DFT results

- clean TiO2 anatase (101), reaction ZnEt* → Zn* + Et* (further dissociation; following ZnEt2 → ZnEt* + Et*; the grafted Zn is bonded to two O of the surface), 1.16 nm² surface cell: r²SCAN+rVV10 C-Ti bond length of the newly formed bond in the product 2.12 Å